Calculated properties

An O atom (neighbours Zn at 1.96 Å (which has 4 O), Zn at 2.08 Å (4 O), Zn at 2.11 Å (4 O), In at 2.14 Å (5 O)) in amorphous InGaZnO4 of low density (5.24 g/cm³) (defect-free, quenched sample 4, 1 eV broadening, energy scale calibrated to ZnO's measured peak) was studied in LAK with a full core hole on r2SCAN geometries (remark: not checked against measurements; a learned potential made the glass), where its maximum cross-section σ_max of the 1st of 2 O K-edge absorption peaks equals 1.11 Mb and its σ_abs at O K-edge peak 2 of 2 equals 0.38 Mb.